r2SCAN predicts that Y$_{3}$Pd$_{20}$Ge$_{6}$ in Fm$\bar{3}$m has an electron occupation of the 4p subshell per germanium atom of 2.8 and a DOS-weighted average of E − E$_{F}$ over occupied Ge 4p states of -4.25 eV.
r2SCAN predicts that SrCa$_{2}$Zn$_{3}$ in P4/mmm has an electron occupation of the 3d subshell per zinc atom of 10 and a DOS-weighted average of E − E$_{F}$ over occupied Zn 3d states of -7.16 eV.
r2SCAN gives Cu$_{2}$SeCl$_{2}$ in C2/c an electron occupation of the 3d subshell per copper atom of 9.6, a DOS-weighted average of E − E$_{F}$ over occupied Cu 3d states of -2.43 eV, an electron occupation of the 4p subshell per selenium atom of 4.5, a DOS-weighted average of E − E$_{F}$ over occupied Se 4p states of -3.51 eV, an electron occupation of the 3p subshell per chlorine atom of 5.6 and a DOS-weighted average of E − E$_{F}$ over occupied Cl 3p states of -3.81 eV.
r2SCAN gives NaNiNpS$_{3}$ in Cmcm an electron occupation of the 3d subshell per nickel atom of 8.6, a DOS-weighted average of E − E$_{F}$ over occupied Ni 3d states of -2.23 eV, an electron occupation of the 6d subshell per neptunium atom of 2.4, an electron occupation of the 5f subshell per neptunium atom of 4.0, a DOS-weighted average of E − E$_{F}$ over occupied Np 5f states of -1.00 eV and an electron occupation of the 3p subshell per sulfur atom of 4.6.
r2SCAN predicts that Ba$_{3}$Sn$_{8}$Bi in P3m1 has an electron occupation of the 6s subshell per bismuth atom of 1.9, a DOS-weighted average of E − E$_{F}$ over occupied Bi 6s states of -10.83 eV, an electron occupation of the 6p subshell per bismuth atom of 3.4 and a DOS-weighted average of E − E$_{F}$ over occupied Bi 6p states of -2.26 eV.
r2SCAN predicts that Ti$_{3}$O$_{3}$N$_{2}$ in Cmcm has an electron occupation of the 3d subshell per titanium atom of 2.0, an occupied Ti 3d band center relative to the valence band maximum of -3.53 eV, an electron occupation of the 2p subshell per oxygen atom of 4.9, an occupied O 2p band center relative to the valence band maximum of -3.58 eV, an electron occupation of the 2p subshell per nitrogen atom of 4.1 and an occupied N 2p band center relative to the valence band maximum of -2.30 eV.
r2SCAN gives Ca$_{6}$InGa in I4/mmm an electron occupation of the 4p subshell per gallium atom of 3.0 and a DOS-weighted average of E − E$_{F}$ over occupied Ga 4p states of -1.36 eV.
r2SCAN+U gives Zn$_{2}$FeWO$_{6}$ in P2$_{1}$/c an electron occupation of the 2p subshell per oxygen atom of 5.1 and an occupied O 2p band center relative to the valence band maximum of -4.04 eV.
r2SCAN+U predicts that Ac$_{3}$ZnFe$_{2}$O$_{9}$ in P$\bar{3}$m1 has an electron occupation of the 3d subshell per zinc atom of 9.9, a DOS-weighted average of E − E$_{F}$ over occupied Zn 3d states of -5.56 eV, an electron occupation of the 3d subshell per iron atom of 5.6, a DOS-weighted average of E − E$_{F}$ over occupied Fe 3d states of -6.44 eV, an electron occupation of the 6d subshell per actinium atom of 1.0 and a DOS-weighted average of E − E$_{F}$ over occupied Ac 6d states of -3.76 eV.
r2SCAN gives MgIn$_{8}$Sn$_{2}$ in P4/mmm an electron occupation of the 5s subshell per indium atom of 1.4, a DOS-weighted average of E − E$_{F}$ over occupied In 5s states of -4.64 eV, an electron occupation of the 5p subshell per indium atom of 1.8, a DOS-weighted average of E − E$_{F}$ over occupied In 5p states of -3.39 eV, an electron occupation of the 5s subshell per tin atom of 1.6 and a DOS-weighted average of E − E$_{F}$ over occupied Sn 5s states of -6.50 eV.
r2SCAN predicts that LiDyO$_{2}$ in Pnma has an electron occupation of the 5d subshell per dysprosium atom of 1.3, an occupied Dy 5d band center relative to the valence band maximum of -1.88 eV, an electron occupation of the 2p subshell per oxygen atom of 5.1 and an occupied O 2p band center relative to the valence band maximum of -1.24 eV.
r2SCAN+rVV10 predicts that Ba$_{4}$BiP$_{2}$ in I$\bar{4}$2d has an electron occupation of the 5p subshell per barium atom of 6.0, a DOS-weighted average of E − E$_{F}$ over occupied Ba 5p states of -13.01 eV, an electron occupation of the 6s subshell per bismuth atom of 1.8, a DOS-weighted average of E − E$_{F}$ over occupied Bi 6s states of -9.40 eV, an electron occupation of the 6p subshell per bismuth atom of 4.7 and a DOS-weighted average of E − E$_{F}$ over occupied Bi 6p states of -0.80 eV.